r²SCAN+rVV10 gives the reaction SiH3* → SiH2* + H* (decomposition of an adsorbed fragment; the group's H moves to a surface Ga atom that is two bonds from its site, and its Si atom bonds to a surface Sb atom that is bonded to its site) at two bonded surface atoms (Ga-SiH3 and Sb-H) on GaSb (110) surface, otherwise clean (1.58 nm² supercell) a QTAIM (Bader) charge of the reacting Sb atom at the transition state of -0.03 e, a QTAIM (Bader) charge of the reacting Si atom at the transition state of 1.50 e and a QTAIM (Bader) charge of the reacting H atom at the transition state of -0.41 e.